Calculated properties

1. α-cristobalite SiO2(101) with a surface NH2 density of 4.9 nm⁻², etch step (*O)3Si(NH2) + HF(g) → (*O)3SiF + NH3(g) (HF replacing NH2, with a neighbouring group of the surface as the proton's relay), 1.63 nm² cell: transition-state theory on RPBE//r2SCAN+rVV10 (remark: r2SCAN+rVV10 missed its lab check on barriers; the surface is metastable, as it has a lower form) log10 of the rate of crossing the barrier in s⁻¹ (from the gas at 1 Torr, per free site, 25 °C) -17.1, log10 of the rate of crossing the barrier in s⁻¹ (from the gas at 1 Torr, per free site, 250 °C) -9.3, log10 of the rate of crossing the barrier in s⁻¹ (from the gas at 1 Torr, per free site, 600 °C) -5.2, log10 of the rate constant of crossing the barrier in s⁻¹ (from the adsorbed state, 25 °C) -13.4, log10 of the rate constant of crossing the barrier in s⁻¹ (from the adsorbed state, 250 °C) -2.7, log10 of the rate constant of crossing the barrier in s⁻¹ (from the adsorbed state, 600 °C) 2.9
2. β-Si3N4(0001) with 6.0 NH2 and 6.0 NH per nm², reaction N-H* + SiH3Me → N-SiH2Me* + H2 (first ligand exchange), 1.50 nm² cell: transition-state theory on r2SCAN+rVV10 (remark: this method missed its lab check on barriers) log10 of the rate of crossing the barrier in s⁻¹ (from the gas at 1 Torr, per free site, 100 °C) -12.8, log10 of the rate of crossing the barrier in s⁻¹ (from the gas at 1 Torr, per free site, 200 °C) -9.7, log10 of the rate of crossing the barrier in s⁻¹ (from the gas at 1 Torr, per free site, 300 °C) -7.7, log10 of the rate of crossing the barrier in s⁻¹ (from the gas at 1 Torr, per free site, 400 °C) -6.2, log10 of the rate constant of crossing the barrier in s⁻¹ (from the adsorbed state, 100 °C) -6.8, log10 of the rate constant of crossing the barrier in s⁻¹ (from the adsorbed state, 200 °C) -3.0
3. unpassivated GaAs(110) surface, etch step *Ga + *AsH2 + HCl(g) → *Ga-Cl + AsH3(g) (HCl turning AsH2 into AsH3; once the site has reacted with 2 HCl), 1.35 nm² cell: transition-state theory on HSE06-D3(BJ)//r2SCAN+rVV10 (remark: not checked against measurements; a lower path may exist; the products lie above the transition state) log10 of the rate of crossing the barrier in s⁻¹ (from the gas at 1 Torr, per free site, 25 °C) -1.7, log10 of the rate of crossing the barrier in s⁻¹ (from the gas at 1 Torr, per free site, 250 °C) 0.3, log10 of the rate of crossing the barrier in s⁻¹ (from the gas at 1 Torr, per free site, 600 °C) 1.6, log10 of the rate constant of crossing the barrier in s⁻¹ (from the adsorbed state, 25 °C) -1.0, log10 of the rate constant of crossing the barrier in s⁻¹ (from the adsorbed state, 250 °C) 5.0, log10 of the rate constant of crossing the barrier in s⁻¹ (from the adsorbed state, 600 °C) 8.2
4. Si(100)-(2×1), with one Cl on each dimer atom, etch step (*Si)SiCl3 + Br(g) → *Si• + SiBrCl3(g) (Br• breaking the last Si-Si back bond; once the site has reacted with 2 Cl2), 1.18 nm² cell: transition-state theory on r2SCAN+rVV10 (remark: this method missed its lab check on barriers; a lower path may exist; includes the strain of a crowded layer; semilocal DFT tends to lower or remove radicals' barriers; without the halogen atom's spin-orbit coupling) log10 of the rate of crossing the barrier in s⁻¹ (from the gas at 1 Torr, per free site, 25 °C) -0.4, log10 of the rate of crossing the barrier in s⁻¹ (from the gas at 1 Torr, per free site, 250 °C) 1.6, log10 of the rate of crossing the barrier in s⁻¹ (from the gas at 1 Torr, per free site, 600 °C) 2.7